First-principles data

DFT-HSE06 predicts that Cs4AgI2Cl (No. 10) has a calculated minimum direct band gap of 2.66 eV, a calculated fundamental gap including spin–orbit effects of 2.63 eV and a calculated min. direct gap (incl. SOC) of 2.66 eV.